DFT results

1. CaB3Te (I4/mmm): r2SCAN+rVV10 formation energy -0.65 eV atom⁻¹
2. B2 HfOs: r2SCAN formation energy -0.77 eV atom⁻¹ [experimental value: formation enthalpy = -93.4 kJ/mol]
3. orthorhombic Ga5Ge2 (Cmc21, no. 36): r2SCAN formation energy 0.01 eV atom⁻¹
4. orthorhombic Zr3PtB3 (Cmcm, no. 63): r2SCAN formation energy -0.95 eV atom⁻¹
5. rhombohedral Mn4Ga3Ge (R3, no. 146): r2SCAN formation energy -0.12 eV atom⁻¹
6. CuBeO2 (P41212): r2SCAN+U formation energy -1.76 eV atom⁻¹
7. CuGa2RhS5 (R3m): r2SCAN+rVV10 formation energy -0.65 eV atom⁻¹
8. cubic ZnNiO2 (Fd-3m, no. 227): r2SCAN+U formation energy -1.41 eV atom⁻¹